Computed values

dissociation of adsorbed N2H4 into 2 adsorbed NH2 on Ru(0001) at a Cp precoverage of 1.9 nm⁻², slab area 1.59 × 10⁻¹⁴ cm² per cell
functional: rev-vdW-DF2
remark: this method missed its lab check on clean surfaces' barriers; any barrier to entering the layer is left out
ETS − E(gas-phase reactant): -0.96 eV